Calculated properties

InGaZnO4 (amorphous), O atom (bonded to 1 In and 2 Ga at 1.83 to 2.13 Å), defect-free, melt-quenched sample 7 | HSE06 on r2SCAN geometries (remark: such values missed their lab check; a learned potential made the glass) | ¹⁷O NMR quadrupolar coupling parameter C_Q: 5.41 MHz